Computed values

Calculations on helium trapped by the nitrogen vacancy in cubic ZrN (Fm-3m) with DFT-r2SCAN (remark: not checked against measurements) yield a base-10 logarithm of the number of vacancies per host atom needed to bind half of the helium atoms at 100 °C of -12.3, a base-10 logarithm of the number of vacancies per host atom needed to bind half of the helium atoms at 400 °C of -7.4 and a base-10 logarithm of the number of vacancies per host atom needed to bind half of the helium atoms at 800 °C of -5.1.
Calculations on helium trapped by the carbon vacancy in cubic TiC (Fm-3m) with RPBE on rescaled r2SCAN geometries (remark: not checked against measurements) yield a base-10 logarithm of the number of vacancies per host atom needed to bind half of the helium atoms at 100 °C of -33.6, a base-10 logarithm of the number of vacancies per host atom needed to bind half of the helium atoms at 400 °C of -18.3 and a base-10 logarithm of the number of vacancies per host atom needed to bind half of the helium atoms at 800 °C of -11.2.
With r2SCAN+rVV10 on rescaled r2SCAN geometries, we obtain for helium trapped by the tantalum vacancy in hexagonal TaN (P-62m) (energetically preferred site on the Ta sublattice) (remark: not checked against measurements) a base-10 logarithm of the number of vacancies per host atom needed to bind half of the helium atoms at 100 °C of -55.3, a base-10 logarithm of the number of vacancies per host atom needed to bind half of the helium atoms at 400 °C of -30.7 and a base-10 logarithm of the number of vacancies per host atom needed to bind half of the helium atoms at 800 °C of -19.3.